Q: What does r²SCAN ΔSCF on r²SCAN+rVV10 geometries give for a surface Ru atom (bonded to 9 Ru, and to Cl of the adsorbate; level with the adsorbate-free surface's top heavy atom; one of 5 alike) beside reacted Si(nPr)Cl3 (split into C3H7Cl2Si (on Ru) and Cl (on Ru)) on bare Ru(0001) (coverage 0.99 per nm²) (remark: its lab check passed, but had no case like this; other products may be lower)?
A: The core-level Ru 3d5/2 binding energy (from the Fermi level, calibrated to one measured line) is 279.73 eV, the core-level Ru 3d5/2 binding-energy shift (relative to the substrate's own line) is -0.26 eV, the initial-state part of the Ru 3d5/2 shift (relative to the substrate's own line) is -0.20 eV and the final-state (screening) part of the Ru 3d5/2 shift (relative to the substrate's own line) is -0.06 eV.